Computed values

Calculations on the reaction [C5H7O2]* + HfI4 → I* + [C5H7O2]HfI3* at a full inhibitor layer of acetylacetone (enol) (bound by Hacac → C5H7O2* + ½ H2; 2.7 per nm²) on clean Cu(111) surface (in-plane cell area 1.48 nm²) with rev-vdW-DF2//r2SCAN+rVV10 (remark: not checked against measurements; from a constrained structure, not a true saddle; the top may be a constrained point on the way into the layer) yield an apparent activation energy relative to the separated reactants of -0.18 eV.
With ωB97M-V//ωB97X-D3(BJ), we obtain for the gas-phase dissociative electron attachment e⁻ + ZrMeF2 → ZrF2 + CH3⁻ (remark: not checked against measurements; a ground state's spin is unsure) a thermochemical threshold Eth(0 K) of 3.20 eV.
With HSE06+rVV10 on r2SCAN+rVV10 geometries, we obtain for lone V atom on a substrate-free pristine GaSe single layer (remark: not checked against measurements; a trap on the path costs more to leave; the highest hop lies on one face, not in the crossing) a through-sheet diffusion barrier from where the atom lands of 0.04 eV.
With ωB97M-V//ωB97X-D3(BJ), we obtain for bond cleavage in isolated HfF3(NH2)⁻ giving HfF3⁻ + NH2 (remark: not checked against measurements) an E_diss at 0 K of 3.47 eV.
Calculations on an I atom (no bond to the surface; accepting 3 H bonds from O) of reacted HI (split into I (with no bond to the surface) and H (on O)) on hydroxylated α-Al2O3(0001), with 15.3 bridging OH per nm² (coverage 0.73 per nm²) with PBEsol ΔSCF on r2SCAN+rVV10 geometries (remark: its lab check passed, but had no case like this; other products may be lower) yield an I 3d5/2 core-level binding energy (CLBE, from the surface's pre-adsorption vacuum level, aligned to one measured peak) of 622.77 eV.
Calculations on the gas-phase reaction SiF(OH)3 → Si(OH)3 + F with ωB97M(2)//PBE0-D3(BJ) yield a BDE_298 of 680.6 kJ/mol.
Calculations on the reaction SiHI2* → SiI2* + H* on Si-terminated C54-TiSi2(111) with harmonic transition-state theory on r2SCAN+rVV10//rev-vdW-DF2 (remark: the same calculation in rev-vdW-DF2 missed its lab check on barriers) yield a log10 of the rate constant of the forward reaction in s⁻¹ at 200 °C of 9.8, a log10 of the rate constant of the forward reaction in s⁻¹ at 300 °C of 10.3, a log10 of the rate constant of the forward reaction in s⁻¹ at 400 °C of 10.7 and a log10 of the reverse rate constant in s⁻¹ at 300 °C, per site at unit coverages of 9.3.
Calculations on [Hg(H2O)6]²⁺(aq) (octahedral, spin multiplicity 1) with B3LYP-D4/C-PCM with no outer waters yield an internuclear distance between the most positively charged H and the O bonded to it of 0.972 Å, a vibrational zero-point energy of 376.8 kJ/mol, a harmonic wavenumber of the symmetric Hg–ligand stretch of 297 cm-1 and a number of atoms directly bonded to the mercury atom of 6.
Calculations on the etch step *HfF5 + *O + HF(g) + H2O(g) → *HfF5-F + *O-H + H2O(g) (HF splitting its H-F bond over HfF5 and O, with H2O as the proton's relay) on fluorinated monoclinic HfO2(-111), with 18.3 F per nm² (1.31 nm² cell) with rev-vdW-DF2//r2SCAN+rVV10 (remark: not checked against measurements; other bonds change too; the product isn't quite the equation's; the surface is metastable, as it has a lower form) yield an E_rxn, isolated reactants to isolated products of 0.30 eV, an energy of reaction from the isolated reactants to the adsorbed products, without desorption of -0.40 eV and a product desorption energy of 0.70 eV.
Calculations on nitrogen substituting for oxygen in amorphous indium gallium zinc oxide (In:Ga:Zn = 2:3:1) (parent site O, CN = 3: Ga (1.83 Å), In (2.01 Å), In (2.33 Å)) with DD-PBE0 (remark: a learned potential made the glass; not checked against measurements, and a related check on crystals missed; a single hole may be bound too weakly; one site in one model) yield a (+1/0) charge transition level below the CBM of 1.76 eV, a (0/-1) charge transition level below the CBM of 1.39 eV, a (+1/0) charge transition level above the VBM of 2.08 eV and a (0/-1) charge transition level above the VBM of 2.45 eV.
Calculations on the gas-phase reaction NH3 + Si(OH)3(Si(OH)3) → SiH(OH)3 + Si(OH)3(NH2) (second reactant: a molecular model of an oxygen vacancy, which is an Si-Si bond; surface modeled: silica) with ωB97M-V on a saddle from the learned potential OrbMol-v2 (remark: not checked against measurements; DFT didn't confirm this saddle) yield a transition-state energy without ZPE or thermal corrections vs. the free reactants (singlet route, step 2 of 2) of 49.5 kJ/mol.
Calculations on Al0.67Sc0.33N in the NaCl (B1) structure containing 4.17% lanthanum on the metal sites (unstressed, disorder represented by a single Al30Sc16La2N48 quasirandom cell) with r2SCAN+rVV10 yield an effective coordination number of nitrogen of 5.5 and a mean bond distance of N to its bonded neighbours of 2.114 Å.
With PBE0-D3(BJ)//ωB97X-D3(BJ), we obtain for I⁺ fragment ion production via e⁻ + MoI3 → MoI2 + I⁺ + 2e⁻ in the gas phase (remark: not checked against measurements; includes a large, rough spin-orbit shift) a thermochemical threshold Eth(0 K) of 12.97 eV.
With DFT-HSE06, we obtain for Rh on Zr's site in monoclinic ZrO2 in P21/c (net spin 1 μB at charge -4 and 0 μB at charge -5, in a metastable form at charge -5) (remark: one charge is never the lowest (negative U); it has rearranged away from the named sites) a generalised configuration coordinate offset ΔQ between the -4 and -5 charge states of 8.72 amu^½ Å and a largest atom displacement on changing charge state, -4/-5 of 0.76 Å.
With rev-vdW-DF2, we obtain for cyclo[CH(SiI3)CHCHCHCH] adsorbed on Si-terminated MnP-type RhSi(011) (axes b < a < c) a d_min(C–Si), adsorbate C to surface Si of 1.93 Å, a d_min(C–Rh), adsorbate C to surface Rh of 2.53 Å, a maximum I-Si bond length within the adsorbate of 2.52 Å, a d_Si–C of the adsorbed species of 1.86 Å and a longest intra-adsorbate C-C bond length of 1.56 Å.
Calculations on a Zn atom (bonded to 4 O; 3.73 Å from the defect) at an O vacancy holding two H (charge 0; as two H on metals; the missing O was bonded to 3 In; nearest metals In at 2.0 Å, In at 2.4 Å, In at 2.5 Å, In at 2.6 Å and In at 3.1 Å) in a-InGaZnO (In:Ga:Zn = 5:1:6) with DFT-r2SCAN (remark: not checked against measurements; a learned potential made the glass; includes a lasting rearrangement of the glass; with the core hole its sign may differ) yield an initial-state ΔBE(Zn 1s) vs. the Zn mean in the defect-free film of 0.01 eV and a defect-induced initial-state shift in the Zn 1s binding energy of the same atom of -0.02 eV.
With DFT-r2SCAN, we obtain for InGaZnO4 (R3m) doped with hydrogen to 7.7×10²⁰ atoms/cm³ (1.56% of the oxygen sites) (crystal with Ga and Zn in separate layers, periodic array of neutral dopants, site beside 1 Ga and 3 Zn, at the undoped r2SCAN lattice, no spin-orbit coupling) (remark: not checked against measurements) an electron Fermi energy (EF − Ec) from the unperturbed host band structure at the same carrier concentration of 1.000 eV and a g(EF) of the undoped host in the rigid-band model at equal electron concentration of 1.5e+21 per eV per cm³.
Calculations on the reaction Hf-N + HF → Hf-F + H-N of one molecule with one Hf-N bond in a-Hf2Si2O5N2 (at one 2.12 Å bond picked for a low product, with the attacked Hf bonded to 3 N and 3 O, and the leaving N to 2 Si and 1 Hf at angles of 121° and 123° to the bond) with r2SCAN+rVV10 (remark: this method missed its lab check on reaction energies; a learned potential made the glass; other bonds change too; the search is unsure in glasses with a metal; the molecule splits at another bond first; the attacked bond doesn't fully break) yield a reaction free energy ΔG (T = 25 °C, p = 1 bar for each gas) of -1.67 eV, a reaction free energy ΔG (T = 400 °C, p = 1 bar for each gas) of -1.08 eV and a reaction free energy ΔG (T = 900 °C, p = 1 bar for each gas) of -0.32 eV.
With ωB97M-V/SMD//B3LYP-D4, we obtain for the transition state in the aqueous oxidation of the Si-B bond of Si(OH)3-BH3⁻ (a cluster model of boron-doped silicon) by peracetic acid (3 further explicit waters, etchant at 1 mol/L, one-step oxidation; at this point: Si-O forms, B-O forms, Si-B breaks and O-O breaks) a Wiberg bond order between the central Si and the leaving B of 0.82, an IAO charge on the central Si atom of 1.64 e, an IAO partial charge of the leaving boron atom of -0.78 e and a Wiberg bond index of the forming Si–O bond of 0.18.
With RPBE, we obtain for the Ni adatom on Ni/Si-terminated fluorite NiSi2(110) (bulk-truncated surface) (remark: the same calculation in r2SCAN missed its lab check on pure metals' adatoms; a lower path may exist; this ideal face wouldn't be stable in equilibrium) an energy barrier to migration at right angles to [-110] of 1.31 eV.
Calculations on the Ge + Tc system (two neutral atoms in free space) (lowest state found, referenced to the free atoms) with scalar-relativistic MP2 (remark: not checked against measurements) yield an interatomic potential at 1 Å of 149.3 eV, an interatomic potential at 1.1 Å of 94.98 eV, an interatomic potential at 1.3 Å of 37.62 eV, an interatomic potential at 1.4 Å of 22.65 eV, an interatomic potential at 1.5 Å of 13.04 eV and an interatomic potential at 1.6 Å of 6.996 eV.
Calculations on the band of the antisymmetric N-H stretch of weakly hydrogen-bonded NH2 bonded to Si (2 modes per cell) at the reacting site before the step N-H* + SiMe3Cl → N-SiMe2Cl* + CH4 on β-Si3N4(0001) functionalized with NH2 at 6.0/nm² and NH at 6.0/nm² (1.5 nm² per periodic cell) with DFT-PBEsol (remark: not checked against measurements) yield an integrated IR absorption intensity per cell, polarised along the surface normal of 15 km/mol.
Calculations on the ligand transfer F* + Hacac → acac* + HF, which hands acac to a top Zr atom (originally bonded to 6 F) on β-ZrF4(100) slab (1.54 nm² slab cell) with rev-vdW-DF2//r2SCAN+rVV10 (remark: not checked against measurements) yield an E_ads before reaction (negative = bound) of -1.56 eV, an E_rxn, isolated reactants to isolated products of -0.77 eV, an energy of reaction from the isolated reactants to the adsorbed products, without desorption of -1.13 eV, a product desorption energy of 0.36 eV and an E_rxn for the most stable form of the surface found, isolated reactants to isolated products of -0.87 eV.
With DFT-r2SCAN, we obtain for the intrinsic stacking fault on (111) in a random diamond-cubic Ge0.833Sn0.167 alloy (without segregation) (remark: this method missed its lab check) a γSF of 69.8 mJ/m².
With HSE06 on r2SCAN geometries, we obtain for an O atom (bonded to 1 In and 3 Zn at 1.99 to 2.20 Å) in reduced-density amorphous InGaZnO4 (ρ = 5.53 g cm⁻³) (melt-quench model no. 4, without defects) (remark: such values missed their lab check; a learned potential made the glass) an electric quadrupole coupling constant C_Q of the O-17 nucleus of -1.74 MHz.
Calculations on TaLiO3 in R3c (LiNbO3 structure, under uniaxial tensile stress along [10-10]) with DFT-r2SCAN yield a true stress σ at a tensile strain of 10% of 13.2 GPa.
With r2SCAN+rVV10//rev-vdW-DF2, we obtain for F–P bond scission in PF* to give F* and P* on CsCl-structured RuSi(110) with mixed Ru/Si termination (remark: not checked against measurements) a reaction energy relative to isolated adsorbed species, without coadsorbate interactions of -0.42 eV.
Calculations on the gas-phase reaction TeMe2 + NH3 → TeMe(NH2) + CH4 with transition-state theory on ωB97M-V//PBE0-D3(BJ) (remark: not checked against measurements; the barrier from the reactants' complex may be much higher) yield a lg(k′/s⁻¹) at 200 °C and 100 Pa coreactant partial pressure, pseudo-first-order of -28.6, a lg(k′/s⁻¹) at 300 °C and 100 Pa coreactant partial pressure, pseudo-first-order of -23.1 and a lg(k′/s⁻¹) at 400 °C and 100 Pa coreactant partial pressure, pseudo-first-order of -19.2.
With DD-PBE0 on HSE06 geometries, we obtain for a germanium-for-hafnium substitution in zircon-type HfSiO4 (charge -1, spin 1/2, about C2v symmetry, nucleus: O with 1 Si at 1.60 Å and 1 Hf at 2.01 Å, 2.64 Å from the atom with the most spin, mean of 2 alike) (remark: this charge is never the stable one) a Fermi contact hyperfine coupling a_iso of ¹⁷O of -10.3 MHz, an anisotropic ¹⁷O hyperfine coupling constant b (A∥ = a + 2b) of -4.22 MHz, a nuclear quadrupole coupling constant of ¹⁷O of -3.46 MHz and an integrated spin magnetization in the atom's Voronoi volume of 0.029 electrons.
Calculations on a Zn atom (bonded to 4 O; 3.96 Å from the defect) at an O vacancy holding two H (charge +2; as one H on metal and a hydroxyl; the missing O was bonded to 3 In and 1 Zn; nearest metals Zn at 1.9 Å, In at 2.0 Å, In at 2.3 Å, In at 2.9 Å and Zn at 3.7 Å) in a-InGaZnO (In:Ga:Zn = 1:1:2) with LAK on r2SCAN geometries (remark: such values missed their lab check; a learned potential made the glass) yield a nuclear quadrupole coupling constant C_Q of ⁶⁷Zn of 25.9 MHz.
Calculations on an N atom (in C5H15N2Si; bonded to 2 C and Si; accepting an H bond from O) of the adsorbed product of the step O-H* + SiMe2(NMe2)2 → O-SiMe(NMe2)2* + CH4 on α-cristobalite SiO2(101) slab with single (Q3) silanols at a coverage of 4.9 nm⁻² (adsorbate coverage of 0.61 per nm²) with r2SCAN+rVV10 (remark: the product may have lower forms) yield a d_min(N–C) of 1.46 Å, a longest N–C bond length of 1.47 Å, a bond length d(N-Si) of 1.75 Å, a H···acceptor distance of the hydrogen bond accepted from O of 1.65 Å and a perpendicular height above the outermost heavy atom of the adsorbate-free substrate of 1.7 Å.
Calculations on a single Pt adatom on uncoated TiN(100) with rev-vdW-DF2 (remark: the same calculation in r2SCAN+rVV10 missed its lab check on barriers) yield an activation energy for adatom hopping along the easiest direction of 0.058 eV.